{"compound": "GaAl₂As₂Sb(010) surface", "space_group": "Imm2, #44", "system": "12.4 Å film", "method": "HSE06", "conduction band minimum below the vacuum level [eV]": 3.90}
{"compound": "In₃Ga₂P₄Sb(11-20) surface", "space_group": "R3m, #160", "system": "8.2 Å film", "method": "N12-SX", "conduction band minimum below the vacuum level [eV]": 3.48}
{"compound": "Hf2PtNiSi2", "space_group": "R3m", "system": "(11-20) surface, 10.4 Å film", "method": "TASK", "conduction band minimum below the vacuum level [eV]": 3.52}
{"compound": "In5AlAs6", "space_group": "P31m", "system": "(10-10) surface, 12.7 Å film", "method": "mTASK", "conduction band minimum below the vacuum level [eV]": 3.29}